Calculated properties

According to RPBE//r2SCAN+rVV10, the reaction In-O-H* + Hf(NMe2)4 → In-O-Hf(NMe2)3* + HNMe2 (next cycle's ligand exchange; following O-H* + InMe3 → O-InMe2* + CH4 and then O-InMe2* + H2O → O-InMe(OH)* + CH4 and then O-InMe(OH)* + H2O → O-In(OH)2* + CH4; the grafted In is bonded to one O and one OH of the surface) on α-cristobalite SiO2(101) with 4.9 single silanols per nm² (1.63 nm² cell) (remark: not checked against measurements) has an E_ads before reaction (negative = bound) of -0.29 eV, a reaction energy ΔE, separated reactants → separated products of -0.84 eV, a best-site reaction energy including product desorption, from separated reactants to separated products (best of the sites found) of -0.78 eV, a reaction energy from separated reactants to adsorbed products, before desorption of -1.18 eV and a ΔE_des of the gaseous product of 0.35 eV.
According to r2SCAN ΔSCF on r2SCAN+rVV10 geometries, a Zn atom (in CH3Zn; bonded to C, and to 2 Si and 2 Ni of the surface) of reacted ZnMe2 (split into CH3Zn (on Ni and Si) and CH3 (on Si)) on bare (010) surface of NiSi (space group Pnma, b < a and b < c) (adsorbate coverage of 0.89 per nm²) (remark: not checked against measurements; the thin slab distorts; the surface is metastable, as it has a lower form; other products may be lower) has a core-level Zn 2p3/2 binding-energy shift (relative to Zn bonded to 2 C in gaseous ZnMe2, after adding the adsorbate-free surface's work function) of -2.72 eV, an initial-state part of the Zn 2p3/2 shift (relative to Zn bonded to 2 C in gaseous ZnMe2, after adding the adsorbate-free surface's work function) of 0.87 eV and a final-state (screening) part of the Zn 2p3/2 shift (relative to Zn bonded to 2 C in gaseous ZnMe2, after adding the adsorbate-free surface's work function) of -3.59 eV.
According to HSE06 on r2SCAN geometries, an O atom (bonded to 1 In, 1 Ga and 2 Zn at 1.87 to 2.38 Å) in low-density a-InGaZnO₄ (ρ = 5.24 g/cm³) (quenched, defect-free, sample ID 7) (remark: such values missed their lab check; a learned potential made the glass) has a C_Q(¹⁷O) of -2.32 MHz.
According to r2SCAN+rVV10, tetragonal (P42/nmc) Hf0.75Zr0.25O2 (stress-free, one quasi-random Hf24Zr8O64 cell) (remark: this method missed its lab check; functionals disagree widely) has a mean strain-clamped static permittivity, electronic plus ionic of 68.9, a lowest principal static dielectric constant at constant strain of 17.2, an intermediate principal component of the static permittivity tensor (clamped) of 93.3 and a highest principal static relative permittivity at constant strain of 96.2.
At the rev-vdW-DF2 with HSE06 band edges level, Ge substituting for Nb in ζ-diniobium pentoxide (atoms exchanged with reservoirs of the pure elements) (remark: not checked against measurements) shows an energy of defect formation with the Fermi level at the gap centre of 5.36 eV and a most stable charge state with the Fermi level at midgap of -1 e.
According to scalar-relativistic r2SCAN, the isolated neutral Y–Pb diatomic system (lowest state found, E(AB) − E(A) − E(B)) (remark: not checked against measurements) has a V(r = 0.8 Å) of 732.1 eV, a V(r = 0.9 Å) of 452.1 eV and a V(r = 1 Å) of 287.7 eV.
According to r²SCAN, fcc-Rh(111)/hcp-Re(0001)/fcc-Rh(111) with a 4-atomic-layer Re film (in bottom-up order, at most 1.7% strain, no twist between close-packed rows, electrodes mutually aligned) (remark: this method missed its lab check; an idealized interface; it has moments that may be an artifact; a lower structure may exist) has an adhesion energy of the Re/upper Rh interface of 5.64 J m⁻².
According to r²SCAN, an O atom (bonded to 1 Ga and 2 Zn; 2.82 Å from the defect) at interstitial H (charge -1; as H on metal; nearest metals Zn at 1.6 Å, Ga at 2.6 Å, Zn at 2.6 Å, Zn at 3.0 Å and Ga at 3.1 Å) in gallium zinc oxide (amorphous, 1 Ga per 1 Zn) (remark: not checked against measurements; a learned potential made the glass; usually not the lowest form at this charge; without the cell's charged background, about 0.2 eV higher per unit of positive charge; with the core hole its sign may differ) has an initial-state O 1s core-level binding energy shift relative to the O average in the defect-free film of -0.55 eV and an initial-state chemical shift of the O 1s XPS binding energy from the same atom's defect-free value of -0.33 eV.